Computed values

| compound | symmetry | system | method | remark | result |
|---|---|---|---|---|---|
| ferroelectric lithium tantalate | - | +1% uniaxial strain along [1-100] | PBEsol | doubtful | electron band mass 0.94 m_e |
| PbRhF6 | R-3 | on the lattice of SnRhF6 | PBEsol+DMFT | - | largest screened d-shell local moment in the paramagnetic phase 0.912 Bohr magnetons; highest instantaneous on-site magnetic moment of the d electrons 1.342 Bohr magnetons |
| Ir8Ag | I4/mmm | - | GFN1-xTB (tight binding) | - | volume per atom 15.8 Å3/atom |
| C4H10O | P1 | at 1.5 GPa | HSE06+D3(BJ) | doubtful: the cell isn't fully relaxed | calculated E_gap 7.85 eV |
| Mn2Zn5Ga | Pbam | - | r²SCAN+rVV10 | - | electronic density of states near the Fermi level (within about 0.4 eV) 0.371 states/eV per atom; spin polarisation in the vicinity of the Fermi level -33.94 %; maximum local spin moment 3.442 Bohr magnetons |
| Cd5MgSSe5 | P3m1 | - | PBEsol | - | formation energy from the elements -0.69 eV per atom |
| Ga2InNAs2 | P3m1 | - | r²SCAN+D4 | - | calculated E_gap 0.00 eV |
| HfWSi2C4 | P3m1 | P3m1 order with 40% unlike pairs | HSE06 | doubtful: it includes the strain energy of another functional's geometry | relative energy vs. the P3m1 ordering with 20% heteroatomic pairs 86.09 meV per atom |